Calculated properties

HSE06 ΔSCF on r2SCAN geometries gives a Nb–vacancy defect pair (Nb_Zr–V_O) in monoclinic zirconia (space group P21/c, No. 14) (charge +1, on the O site with 3 Zr at 2.05 to 2.16 Å, atom: Nb with 6 O at 1.90 to 2.31 Å, part of the defect) (remark: such values missed their lab check, which had only other elements) a Nb 3d core-level binding energy shift relative to substitutional Nb on the Zr site in charge state +1 of -1.97 eV.